Simulation summary

Formula, Space group, System, Theory, "log₁₀ D*(F) (value or upper bound, 800 K, 2% F vacancies, uMLIP MD) [cm²/s]", log₁₀ F-ion conductivity (or upper bound) at 800 K with 2% F vacancies from MD with a universal interatomic potential [S/cm], Activation energy for F diffusion with 2% F vacancies from MD with a universal potential [eV]
ThHgF6, P21/m, "element: F, temperature: 800, vacancies: 2", "PET-MAD, by classical dynamics", -6.20, -0.94, 0.38